First-principles data

At the r2SCAN+rVV10 level, Cs5TaO4Cl2 (Amm2) shows a Cl NQCC (absolute value) of 3.70 MHz and a highest NQR transition frequency for Cl of 1.90 MHz.